Simulation summary

We ran r2SCAN+rVV10 on the band of the Si-O stretch of OH bonded to Hf and Si (one mode per cell) at the reacting site after the step O-HfCl3* + O → O-HfOCl2* + Cl (earlier: HfCl4 binds at O-H and loses Cl as HCl) on α-cristobalite SiO₂(101) slab bearing 4.9 single silanols (≡Si-OH) per square nanometer of surface (1.6 nm² cell) (remark: such values missed their lab check in r2SCAN+rVV10; the product may have lower forms) and found that its harm. freq. is 804 1/cm.